First-principles data

According to vdW-DF2, the (11-20) surface of LaPtSbO6 (space group P312) (7.9 Å film) has an ionization potential (IP) of 6.33 eV.
At the GGA-PBEsol level, a (101) slab of tetragonal ScAlN2 (space group No. 129) (11.5 Å thin film) shows an ionization potential (IP) of 3.12 eV.